DFT (PBEsol) predicts that the band of the Si-O stretch of OH bonded to Si (mixed with the bend of OH bonded to Si; motion of the slab's own bonds; the higher in wavenumber of 2 such; one mode per cell) at the reacting site after the step O-SiMe3* + MoO2Cl2 → O-MoO2Cl* + SiMe3Cl (earlier: SiMe3(NMe2) binds at O-H and loses NMe2 as HNMe2) on Q³ α-cristobalite SiO<sub>2</sub>(101) surface (4.9 SiOH nm⁻²) (A<sub>cell</sub> = 1.6 nm²) (remark: such values missed their lab check in r2SCAN+rVV10; the product may have lower forms) has a harmonic wavenumber of 971 cm⁻¹. PBEsol ΔSCF on r2SCAN+rVV10 geometries gives a surface Hf atom (bonded to 4 O, and to 2 O of the adsorbate; 0.8 Å below the adsorbate-free surface's top heavy atom) beside intact adsorbed Mo(CO)6 on bare m-HfO<sub>2</sub>(001) surface (surface coverage 0.95 nm⁻²) (remark: its lab check passed, but had no case like this; the surface is metastable, as it has a lower form; its calibration, in a metal, may not carry over; a bond of the surface opens; less sure, as electrons probably drifted into a level that the hole pulls down; less sure for a transition metal in a compound) a Hf 4f7/2 core-level binding energy (CLBE, from the surface's pre-adsorption vacuum level, aligned to one measured peak) of 21.92 eV. harmonic transition-state theory on rev-vdW-DF2 predicts that the surface reaction Rh(CH<sub>2</sub>CHCH<sub>2</sub>)<sub>3</sub>_ads → Rh(CH<sub>2</sub>CHCH<sub>2</sub>)<sub>2</sub>(CH<sub>2</sub>CHCH)_ads + H_ads on Rh(111) with 1.9 × 10¹⁴ cm⁻² of preadsorbed CH<sub>2</sub>CHCH<sub>2</sub> (lateral cell area: 1.57 nm²) (remark: this method missed its lab check on clean surfaces' barriers; the barrier may be far too high, as the path may not begin at the reactant's lowest pose; may be too fast, as any rise to the separated fragments isn't counted) has a log10(k<sub>1</sub>/s⁻¹), forward step, T = 200 °C of 3.9, a log10(k<sub>1</sub>/s⁻¹), forward step, T = 300 °C of 5.6 and a log10(k<sub>1</sub>/s⁻¹), forward step, T = 400 °C of 6.9. rev-vdW-DF2 predicts that Ir(CH<sub>2</sub>CHCH<sub>2</sub>)(CO)<sub>3</sub>* on CH<sub>2</sub>CHCH<sub>2</sub>-precovered Ir(211), 2.2 CH<sub>2</sub>CHCH<sub>2</sub> nm⁻² (lateral cell area: 1.82 nm²) (remark: this method missed its lab check on clean surfaces; it may split as it lands; an adsorbed state may be short-lived) has a change in adsorbate binding energy from the clean surface (positive = weakened, negative = strengthened) of 0.57 eV. r2SCAN ΔSCF on r2SCAN+rVV10 geometries gives a surface Ga atom (bonded to H and 3 N; 0.1 Å above the adsorbate-free surface's top heavy atom; one of 2 alike) beside reacted Si2H6 (split into H4Si2 (on N) and 2 × H (on Ga)) on bare GaN (10-10) substrate (surface coverage 1.01 nm⁻²) (remark: its lab check passed, but had no case like this; other products may be lower) a Ga 2p3/2 chemical shift referenced to the substrate's own Ga 2p3/2 line of 0.36 eV, a Ga 2p3/2 CLS in the initial-state approximation, relative to the substrate peak of 0.21 eV and a final-state component of the Ga 2p3/2 CLS (referenced to the substrate line) of 0.15 eV. r2SCAN+rVV10 gives a gain peak (mostly the symmetric C-H stretch of CH3 bonded to C) in the infrared difference spectrum (after less before, reacting groups only, field normal to the surface, 20 cm-1 line width) of the step EtSH → SEt* + H* (EtSH dissociates at a bond to H) on bare (110)-oriented Mo (A<sub>cell</sub> = 1.1 nm²) (remark: such values missed their lab check in r2SCAN+rVV10; the product may have lower forms) a harmonic wavenumber of 3013 cm⁻¹. DFT (PBEsol) gives a single Ta adatom on uncoated InP(110) (remark: the same calculation in r2SCAN+rVV10 missed its lab check on barriers; the adatom is only metastable, as it can enter the surface; the adatom is metastable, as it's lower once it enters or rearranges the surface; it may sink or react before it hops; it lies within the top layers, so is no ordinary adatom) a surface migration energy by the hopping mechanism, easiest direction of 1.802 eV. r2SCAN on HSE06 geometries gives magnesium at the aluminum position (Mg<sub>Al</sub>) in θ-Al<sub>2</sub>O<sub>3</sub> (charge 0, spin 1/2, on the Al site with 6 O at a mean 1.93 Å, about C1 symmetry, nucleus: O with 3 Al at 1.77 to 1.89 Å, 3.08 Å from the atom with the most spin) (remark: HSE06, which gave the structure, may spread the hole too far; in a test radical the isotropic part was over 25% off the all-electron value) an isotropic part of the ¹⁷O hyperfine tensor of -5.55 MHz and a ¹⁷O anisotropic HFCC A<sub>aniso</sub> (A∥ = A<sub>iso</sub> + 2A_aniso) of -6.32 MHz. optB88-vdW//rev-vdW-DF2 gives the dissociation of adsorbed CH<sub>3</sub>CH<sub>2</sub>I into adsorbed C<sub>2</sub>H<sub>5</sub> and I on Ru(0001) with 1.3 preadsorbed ethylbenzene molecules per nm² (1.59 nm² cell, PhEt: ethylbenzene) (remark: not checked against measurements) a ΔE<sub>rxn</sub> (species adsorbed separately) of -1.36 eV. HSE06 hybrid DFT gives the germanium–lithium complex (Ge<sub>Al</sub>–Li<sub>Al</sub>) in wurtzite AlN (charge 0, spin 1/2, about Cs symmetry, nucleus: N with 4 Al at 1.89 to 1.91 Å, 2.88 Å from the atom with the most spin, mean of 2 alike) an atomic p spin population ρ<sub>p</sub> (PAW sphere) of 0.032 electrons. r2SCAN+rVV10 gives the etch step COF2(g) → COF (on 1 Ga and 1 O) + F (on 2 Zn), with the surface's O-Ga and In-O formed (COF2 breaking its C-F bond) on bare a-InGaZnO<sub>4</sub> (1.16 nm² slab model) (remark: one patch of a glass that a learned potential made) a slab HOMO energy vs. vacuum before the reaction step of -7.24 eV, a lowest unoccupied level of the slab relative to the vacuum level before reaction of -5.32 eV and an out-of-plane dipole change per cell with the reaction products still adsorbed (relative to the surface before reaction, positive outwards) of -0.06 e Å.